DFT results

r2SCAN, harmonic predicts that La8Rh5Cu (space group I-4) has a softest optical mode frequency at the Γ point (r2SCAN, negative for an unstable mode) of 42 cm⁻¹, a highest zone-centre mode frequency from r²SCAN, neglecting LO–TO splitting of 140 cm⁻¹, a minimum r2SCAN phonon frequency at cell-doubling zone-boundary points (negative if imaginary) of 28 cm⁻¹, a largest-magnitude imaginary frequency in the r2SCAN phonon spectrum (shown as negative, 0 if none) of 0 cm⁻¹, a r²SCAN maximum phonon frequency ω_max of 142 cm⁻¹ and a centre of gravity of the r²SCAN vibrational density of states of 82 cm⁻¹.

r2SCAN+rVV10, harmonic gives Ga7AlBi8 (space group F-43m) a softest optical mode frequency at the Γ point (r2SCAN, negative for an unstable mode) of 29 cm⁻¹, a highest zone-centre mode frequency from r²SCAN, neglecting LO–TO splitting of 286 cm⁻¹, a minimum r2SCAN phonon frequency at cell-doubling zone-boundary points (negative if imaginary) of 27 cm⁻¹, a largest-magnitude imaginary frequency in the r2SCAN phonon spectrum (shown as negative, 0 if none) of 0 cm⁻¹, a r²SCAN maximum phonon frequency ω_max of 287 cm⁻¹ and a centre of gravity of the r²SCAN vibrational density of states of 125 cm⁻¹.

r2SCAN+rVV10, harmonic predicts that ZrSnF6 (space group P2/c) (element: Sn) has a softest optical mode frequency at the Γ point (r2SCAN, negative for an unstable mode) of 47 cm⁻¹, a highest zone-centre mode frequency from r²SCAN, neglecting LO–TO splitting of 556 cm⁻¹, a minimum r2SCAN phonon frequency at cell-doubling zone-boundary points (negative if imaginary) of 47 cm⁻¹, a largest-magnitude imaginary frequency in the r2SCAN phonon spectrum (shown as negative, 0 if none) of 0 cm⁻¹, a r²SCAN maximum phonon frequency ω_max of 590 cm⁻¹ and a centre of gravity of the r²SCAN vibrational density of states of 259 cm⁻¹.

r2SCAN+rVV10, harmonic gives Ag2HgSnTe2Se2 (space group C2) a softest optical mode frequency at the Γ point (r2SCAN, negative for an unstable mode) of -10 cm⁻¹, a highest zone-centre mode frequency from r²SCAN, neglecting LO–TO splitting of 212 cm⁻¹, a minimum r2SCAN phonon frequency at cell-doubling zone-boundary points (negative if imaginary) of -6 cm⁻¹, a largest-magnitude imaginary frequency in the r2SCAN phonon spectrum (shown as negative, 0 if none) of -10 cm⁻¹ and a r²SCAN maximum phonon frequency ω_max of 220 cm⁻¹.

r2SCAN, harmonic gives Al3BC (space group P63cm) a softest optical mode frequency at the Γ point (r2SCAN, negative for an unstable mode) of 119 cm⁻¹, a highest zone-centre mode frequency from r²SCAN, neglecting LO–TO splitting of 863 cm⁻¹, a minimum r2SCAN phonon frequency at cell-doubling zone-boundary points (negative if imaginary) of 98 cm⁻¹, a largest-magnitude imaginary frequency in the r2SCAN phonon spectrum (shown as negative, 0 if none) of 0 cm⁻¹, a r²SCAN maximum phonon frequency ω_max of 863 cm⁻¹ and a centre of gravity of the r²SCAN vibrational density of states of 448 cm⁻¹.